Computed values

[GW (G₀W₀@PBE)] rutile-type CaBr2 (P42/mnm): theoretical VBM–CBM gap = 6.62 eV
[PBE0@PBE] SnSi₄C₅ (#82), at 12 GPa: theoretical VBM–CBM gap = 3.14 eV
[GGA-PBE] wurtzite ZnS (#186): theoretical VBM–CBM gap = 2.08 eV [experiment: band gap = 3.91 eV (2H, 2 K, gap at Gamma)]
[GGA-PBEsol] GeSiO4 (Pmn21), +3% shear strain between [001] and [100]: theoretical VBM–CBM gap = 2.89 eV
[HSE] ScLuAl2O6 (P-3m1): theoretical VBM–CBM gap = 5.68 eV
[RPBE] MoWSe₂Te₂ (#156): theoretical VBM–CBM gap = 0.42 eV
[rSCAN] SrK₂H₂Br₂ (#123): theoretical VBM–CBM gap = 3.35 eV
[GGA-PBEsol] Hg₂Cd₃S₅ (#119): theoretical VBM–CBM gap = 0.29 eV
[GW (G₀W₀@PBEsol)] Li₂S (#225), on the lattice of Li2Se: theoretical VBM–CBM gap = 5.08 eV
[HSEsol] layered LiCoO2 (R-3m), -1.5% biaxial strain in the (11-20) plane: theoretical VBM–CBM gap = 4.04 eV
[GGA-PBE] Al₃Mo₂ (#139): theoretical VBM–CBM gap = 0.00 eV
[WC] CdAl₁₃Co₂ (#38), +0.5% biaxial strain in the (001) plane: theoretical VBM–CBM gap = 0.00 eV
[GGA-PBE] δ2-MoN, +2.25% biaxial strain in the (10-10) plane, other dimensions held: theoretical VBM–CBM gap = 0.00 eV [experiment: unstrained MoN (phase not stated): band gap = 0 eV (a metal, no gap)]
[HSE06@PBE] ZnCd₅S₅Se (#156), at 0.5 GPa: theoretical VBM–CBM gap = 1.56 eV
[HSE] cubic GeTe (remark: doubtful: the step to a band edge, which was taken from another method's bands, may not hold here): theoretical VBM–CBM gap = 0.37 eV [experiment: GeTe (R3m): optical gap = 0.8 eV (crystalline, approximate absorption edge, probably Burstein-shifted above the true gap)]
[LAK] NbInCS (#160): theoretical VBM–CBM gap = 0.92 eV